Task: estimate the MACE-MPA-0 (machine-learned potential) result for TaMo₃N₄ (space group #187).
Answer: bulk modulus 392 GPa